DFT results

RuCo2Ni (space group P-6m2) by WC → magnetic moment 0.86 μB per atom
β-quartz silica, +1% uniaxial strain parallel to [11-20] by PBE0@PBE → theoretical energy band gap 8.28 eV; vs measured: unstrained SiO2 (quartz, P3121): band gap 9.0 eV (approximate)
YHfZr3AlN2 (space group P3m1) by SevenNet-0 (machine-learned potential) → B0 125 GPa
ordered Zr0.25Hf0.75O2 (space group Pm), constrained to the ZrTi3O8 lattice by GGA-PBE → avg. NN distance rNN 1.970 Å, mean Hf-site bond distance (CN = 5) 2.017 Å
EuZnSi (space group Immm) by MACE-MPA-0 (machine-learned potential) → lowest optical phonon frequency at Γ (imaginary shown as negative) 55.60 cm⁻¹
Hg5Se4Te (space group I-4m2) by Stillinger-Weber (force field) → V/N 29.2 Å3/atom
Y2CuO4 (space group I4/mmm), P = 4 GPa by LDA → theoretical energy band gap 0.00 eV
spinel cadmium gallate, (001)-plane biaxial strain: +1% by MACE-MPA-0 (machine-learned potential) → energy relative to the unstrained structure 0.913 meV atom⁻¹, mean in-plane stress σ∥ (positive = tensile) 1.228 GPa